DFT results

r2SCAN with HSE06 band edges predicts that C_Ge in ordered Ge0.3125Si0.6875 (Cm) (2a site, fractional coordinates 0.53, 0, 0.61, growth limit where the defect forms most readily) has an E_form (EF at midgap) of 2.25 eV.